Simulation summary

[r2SCAN] orthorhombic CoPd₂CuGe₂ (Pmn2₁, no. 31): heat of formation = -0.2 eV/atom
[r2SCAN] V3CrFe2 (P-3m1): mass density = 6.82 g/cm3, E_hull (compound itself excluded from the hull) = 18 meV per atom, cohesive energy (E_coh) = 4.54 eV/atom, Fermi-level density of states = 0.66 per eV per atom
[r²SCAN+U] tetragonal NiW₂O₆ (P4₂/mnm, no. 136): largest local moment = 1.63 μB, magnetization = 0.00 T, energetic preference for ferromagnetism over the lowest-lying alternative ordering = -3 meV per magnetic atom
[r2SCAN] monoclinic Cs₅Ge₂TeS₆ (C2/m, no. 12): modulus of elasticity in shear = 5 GPa, modulus of elasticity = 14 GPa